First-principles data

| crystal | space group | system | method | remark | CBM depth below vacuum [eV] |
|---|---|---|---|---|---|
| LaBrI2 | P21/m | (110) surface, 11.6 Å film | vdW-DF2 | - | 4.65 |
| Rb2AgTaS4 | Fddd | (010) surface, 16.9 Å film | r2SCAN meta-GGA | - | 2.87 |
| TeSe(001) surface | P2<sub>1</sub>2<sub>1</sub>2<sub>1</sub> | 5.6 Å thick layer | HSE12s | doubtful: this k-mesh is coarse for a metal | 3.47 |
| Y<sub>2</sub>CBr<sub>2</sub> | R-3m | two-dimensional (2D) nanosheet, 3-layer | TASK | - | 4.22 |
| LiCaAs(001) surface | Pnma | 3.9 Å thick layer | HISS | - | 1.60 |
| SrIn<sub>2</sub>SnO<sub>6</sub> | - | film, in (11-20) orientation,, around 11 Å in thickness, indices relative to the ordered structure's axes, outermost O exchanged for S | HSE06 hybrid DFT | - | 4.45 |
| Al<sub>3</sub>As<sub>2</sub>Sb(10-10) surface | P6<sub>3</sub>mc | 10.7 Å thick layer | WC | - | 3.95 |
| AcLaS4 | - | (010) film, about 8 Å thick (on the ordered crystal's own axes), with Lu for the outermost Ac | r2SCAN meta-GGA | - | 3.39 |